First-principles data

α-In₂Se₃-like monolayer Al₂Te₃, in a form with sixfold metals and the middle anion off-centre, on its own relaxed lattice by r²SCAN+rVV10 (remark: not checked against measurements) -> energy difference ΔE with respect to the polar phase 101.24 meV per 5-atom cell
(101) surface of α-cristobalite SiO₂ with a single-silanol density of 4.9 nm⁻², C atom (in C6H13O3V; bonded to O and 2 C) of the adsorbed product of the step O-VO(OiPr)2* + H → O-VO(OiPr)(OCMe2)* + H2 (earlier: VO(OiPr)3 binds at O-H and loses OiPr as iPrOH), coverage 0.61 × 10¹⁴ cm⁻² by r²SCAN on r²SCAN+rVV10 geometries (remark: the product may have lower forms) -> initial-state Bader charge of C (no core hole) 0.92 e, site-resolved C spin moment in the electronic ground state 0.02 μ_B
cubic ZnS (F-43m) with Cl on 1.56% of the S sites (4.0×10²⁰ cm⁻³), periodic array of neutral dopants, at the undoped r2SCAN lattice, no spin-orbit coupling by TASK on r²SCAN geometries (remark: not checked against measurements) -> Fermi level position with respect to the conduction band edge (E_F − E_c) 0.621 eV
the aqueous oxidation of the Si-Si bond of Si(OH)3-Si(OH)3 (a cluster model of silicon) by HO2⁻, 3 further explicit waters, etchant at 1 mol/L, multistep oxidation by r²SCAN-D4/SMD//B3LYP-D4 (remark: this method missed its lab check) -> Δ‡G at 25 °C (greatest increase from the reactants or any preceding local minimum) 23.3 kJ/mol, log10 of the reaction rate per bond in 1/s from the Eyring equation at 25 °C with 1 M etchant 8.7
hexagonal Ti (space group P6₃/mmc, no. 194), vacancy-trapped helium by r²SCAN+rVV10 on rescaled r²SCAN geometries (remark: not checked against measurements) -> log10 of the vacancy concentration per host atom required to trap 50% of the He at 100 °C -19.2, log10 of the vacancy concentration per host atom required to trap 50% of the He at 400 °C -11.3, log10 of the vacancy concentration per host atom required to trap 50% of the He at 800 °C -7.5
the gas-phase dissociation Pt(C2Me2)(CO)2⁻ → Pt(C2Me2)(CO)⁻ + CO, C2Me2: 2-butyne by ωB97M-V//ωB97X-D3(BJ) (remark: not checked against measurements; more diffuse functions might bind the anion more; the ion is at best metastable) -> dissociation energy at 0 K 0.61 eV
4H-SiC, oxygen–gallium complex (O_C–Ga_Si), 4H polytype, charge 0, spin 1/2, on the hexagonal site of Si and the quasi-cubic site of C, about C1 symmetry, nucleus: O with 2 Si at 1.76 Å and 1 Ga at 2.15 Å, part of the defect, 2.45 Å from the atom with the most spin by DD-PBE0 on HSE06 geometries -> ¹⁷O isotropic hyperfine coupling constant -241 MHz, anisotropic part b of the ¹⁷O hyperfine interaction (A∥ = a_iso + 2b) -7.00 MHz, Voronoi atomic spin population ρ 0.096 electrons
gaseous RhOF, name: fluorooxorhodium by binary-encounter-Bethe (BEB) theory on G0W0 levels//ωB97X-D3(BJ) (remark: not checked against measurements) -> total ionization cross section at an incident electron energy of 12 eV 0.155 Å², total ionization cross section at an incident electron energy of 15 eV 0.966 Å², total ionization cross section at an incident electron energy of 20 eV 2.72 Å², total ionization cross section at an incident electron energy of 30 eV 5.17 Å², total ionization cross section at an incident electron energy of 50 eV 7.45 Å², total ionization cross section at an incident electron energy of 70 eV 8.24 Å²